DFT results

MgZn2-type Ru$_2$Sc; SCAN; formation energy -0.48 eV/atom
In$_2$AsSb [#123]; GGA-PBEsol; formation energy 0.01 eV/atom
CrMoB$_8$ [#12]; PET-OMat-S (machine-learned potential); formation energy -0.18 eV/atom
SbI4 [Imma]; r2SCAN+rVV10 (remark: doubtful: it includes the strain energy of another functional's geometry); formation energy -0.47 eV/atom